formula; space group; case; theory; remark; result
GaAlP2; P-4m2; O on P's site; DFT-HSE06; -; "transition level above valence band (+1/-1) 1.54 eV; transition level below conduction band (+1/-1) 0.74 eV"
1T-TiSe2; P-3m1; neutral Se vacancy, Se-rich; r2SCAN+rVV10; -; formation energy 2.21 eV
ScGa; Cmcm; (010)-oriented surface, Sc-terminated, with Ga beneath; DFT-r2SCAN; -; work function 3.27 eV
bytízite (Cu3SbSe3); -; point defect Sn(Sb), Δμ at the growth limit of lowest defect ΔHf; r2SCAN with HSE06 band edges; -; "formation energy with Fermi level at valence band top (charge 0) 1.07 eV; formation energy with Fermi level at valence band top (charge -1) 1.10 eV"
TlBF4; Pnma; (001)-oriented surface, F-terminated, with F and Tl beneath; DFT-r2SCAN; -; surface energy 0.12 J/m2
Rb3Tl2I5; C2/m; point defect Tb(Tl); r2SCAN+rVV10 with HSE06 band edges; "further charges may be stable; 4f levels left out"; "transition level above valence band (+2/+1) 2.96 eV; transition level below conduction band (+2/+1) 0.85 eV"
ordered Cd0.5Zn0.5Se; Pmn21; point defect Al(Zn), Δμ at the growth limit of lowest defect ΔHf; r2SCAN+rVV10 with HSE06 band edges; -; formation energy with Fermi level in mid gap -0.32 eV
ordered Mg0.25Cd0.75Se; P-43m; point defect V(Mg), Δμ at the growth limit of lowest defect ΔHf; r2SCAN+rVV10 with HSE06 band edges; -; "formation energy with Fermi level at valence band top (charge +4) 2.04 eV; formation energy with Fermi level at valence band top (charge +3) 1.46 eV; formation energy with Fermi level at valence band top (charge +2) 1.32 eV; formation energy with Fermi level at valence band top (charge 0) 2.44 eV; formation energy with Fermi level at valence band top (charge -1) 2.81 eV; formation energy with Fermi level at valence band top (charge -2) 4.01 eV"
BaAg2S2; P-3m1; -; DFT-r2SCAN; -; "energy above hull 26 meV/atom; cohesive energy 3.79 eV/atom; density 5.75 g/cm³"
SrC2O2N2; R3c; point defect H(i); r2SCAN with HSE06 band edges; -; "transition level above valence band (+1/-1) 3.37 eV; transition level below conduction band (+1/-1) 2.01 eV"
WxCr1−xTe2 (x = 0.938); P63/mmc; random mixed crystal; r2SCAN+rVV10; -; volume 25.7 Å³/atom
hexagonal GaN; -; Mn(Ga)–V(Ga); DFT-HSE06; -; "binding energy (positive if they attract) (Fermi level at the valence band's top) 0.30 eV; binding energy (positive if they attract) (Fermi level at mid-gap) 0.81 eV; binding energy (positive if they attract) (Fermi level at the conduction band's bottom) -0.88 eV; binding energy (positive if they attract) (between neutral defects) 0.81 eV"
KCu3Te2; C2/m; point defect V(Cu), 4i position, fractional coordinates 0.09, 0, 0.41; r2SCAN with HSE06 band edges; -; "transition level above valence band (0/-1) 0.03 eV; transition level below conduction band (0/-1) 1.33 eV"
cubic BaF2; Fm-3m; Na on Ba's site; r2SCAN with HSE06 band edges; further charges may be stable; "transition level above valence band (0/-1) 2.81 eV; transition level below conduction band (0/-1) 5.96 eV"
melilite-type Ba2ZnGe2OS6; -; (110)-oriented surface, terminated by half a layer of Zn, with 2 S beneath; DFT-r2SCAN; -; outer atoms move out from slab middle (Zn) -1.14 Å
NiAs-type BaO; P63/mmc; point defect K(Ba); r2SCAN with HSE06 band edges; -; "unpaired electrons (charge +1) 0.00; unpaired electrons (charge 0) 1; unpaired electrons (charge -1) 0.00"